According to DFT-PBEsol, the ZnSnO$_3$ (001) surface (C2/m) (17.6 Å thick) has a surface formation energy of 0.7 J/m². According to SevenNet-l3i5 (machine-learned potential), the CdHgSTe (11-20) surface (P3m1) (6.6 Å thick) has a surface formation energy of 0.1 J/m².